Computed values

Compound	Space group	Theory	Result
CoMnS₄	P2₁/c, monoclinic	r2SCAN	mean spins with what they induce (Co) 1.01 μB; mean spins with what they induce (Mn) 1.01 μB
Sr₂ErRuO₆ double perovskite	-	r2SCAN	mean spins with what they induce (Ru) 2.91 μB
Ba₂LaCr₂TaO₈	P4/mmm, tetragonal	r2SCAN	mean spins with what they induce (Cr) 3.52 μB
AgHf(BO₃)₂	C2/c, monoclinic	r2SCAN	mean spins with what they induce (Ag) 1 μB
TiOCl	Pmmn, orthorhombic	r²SCAN+U+rVV10	mean spins with what they induce (Ti) 1 μB
SrAgCrTe₃	P2₁/m, monoclinic	r²SCAN+rVV10	mean spins with what they induce (Cr) 3 μB
V6PdGe	Pm-3	r2SCAN	mean spins with what they induce (V) 1.15 μB
Co₃Rh₄O₁₂	Im-3, cubic	r2SCAN	mean spins with what they induce (Co) 1.95 μB
C8H16CoO12	P-1	r²SCAN+U+rVV10	mean spins with what they induce (Co) 3 μB
LaCo₂Zn₅	Immm, orthorhombic	r2SCAN	mean spins with what they induce (Co) 1.22 μB
Ba₂CrTaO₆	Fm-3m, cubic	r²SCAN+U	mean spins with what they induce (Cr) 3 μB
Sr₃Fe₂RuO₉	P-3m1, trigonal	r2SCAN	mean spins with what they induce (Fe) 4.31 μB; mean spins with what they induce (Ru) 2.64 μB
BaLaZnRuO6	P1	r2SCAN	mean spins with what they induce (Ru) 3 μB
Eu₂Cu₆P₅	I4/mmm, tetragonal	r²SCAN+U	mean spins with what they induce (Eu) 6.94 μB
Fe-langasite Ba₃Fe₃NbSi₂O₁₄	-	r²SCAN+U	mean spins with what they induce (Fe) 5 μB
GdAgS₂	P4₁2₁2, tetragonal	r2SCAN	mean spins with what they induce (Gd) 7 μB